{"formula": "the gas-phase dissociative electron attachment e⁻ + FeOF2 → FeOF⁻ + F", "xc": "PBE0-D3(BJ)//ωB97X-D3(BJ)", "remark": "not checked against measurements; the double hybrid and the other functionals disagree", "thermochemical threshold E_th(0 K) [eV]": 1.09}
{"formula": "baddeleyite-type hafnium oxide", "case": "(Oᵢ + Hᵢ) complex, charge +1, on the O site with 3 Hf at 2.04 to 2.14 Å, atom: O with 1 H at 0.98 Å, 3 Hf at 2.19 to 2.30 Å and 2 O at 2.51 to 2.53 Å, 1.0 Å from the defect", "xc": "DFT (r2SCAN)", "net Bader charge on O in the ground state [e]": -1.33, "shift in the QTAIM atomic charge of O from its value in the defect-free crystal [e]": -0.04}
{"formula": "A15 V3Sb", "sg": "Pm-3n", "case": "r2SCAN structure", "xc": "PBEsol + Boltzmann transport with a constant mean free path", "remark": "the same calculation in r2SCAN missed its lab check", "ordinary low-field Hall coefficient R_H at 295 K (negative for electrons) [×10⁻¹⁰ m³/C]": 6.21}
{"formula": "clean Si(001)-2×1", "case": "band of the Si-H stretch of SiH bonded to C and two Si (one mode per cell) at the reacting site after the step SiH4(g) → SiH3* + H* (at the two atoms of one dimer (bare Si and bare C)), 2.4 nm² cell", "xc": "rev-vdW-DF2", "remark": "the product may have lower forms", "harmonic frequency [cm⁻¹]": 2070}
{"formula": "bare CoSi2(111), ending in a Si-Co-Si trilayer", "case": "surface Co atom (bonded to H and 7 Si; 0.6 Å below the adsorbate-free surface's top heavy atom) beside reacted H2Se (split into HSe (on Co and Si) and H (on Co)), coverage 0.91 per nm²", "xc": "r2SCAN ΔSCF on r2SCAN+rVV10 geometries", "remark": "its lab check passed, but had no case like this; its calibration, in a metal, may not carry over; other products may be lower", "BE(Co 2p3/2) relative to the Fermi edge with single-line experimental calibration [eV]": 778.56}
{"formula": "the gas-phase ion-pair formation e⁻ + RhH(PF3)3 → RhH(PF3)2⁺ + PF3⁻ + e⁻", "xc": "ωB97M-V//ωB97X-D3(BJ)", "remark": "not checked against measurements", "thermochemical threshold E_th(0 K) [eV]": 9.94}
{"formula": "SiH₃N(C(CH₃)(NCH(CH₃)₂))(CH(CH₃)₂) in the adsorbed state on (0001)-oriented cobalt", "xc": "rev-vdW-DF2", "remark": "some starts fell apart, so it may be short-lived", "change in zero-point energy upon adsorption [eV]": -0.04, "total net Bader charge summed over the adsorbate atoms [e]": -0.04, "work-function difference between the surface with and without the adsorbate, one adsorbate per 1.33 nm² [eV]": -0.81, "highest-frequency harmonic mode of the adsorbate [cm⁻¹]": 3041}
{"formula": "pristine Mo(110) slab", "case": "band of the symmetric C-H stretch of CH2 bonded to C and S (one mode per cell) at the reacting site after the step EtSH → SEt* + H* (EtSH dissociates at a bond to H), A_cell = 1.1 nm²", "xc": "rev-vdW-DF2", "remark": "such values missed their lab check in r2SCAN+rVV10; the product may have lower forms", "harmonic frequency [cm⁻¹]": 2962}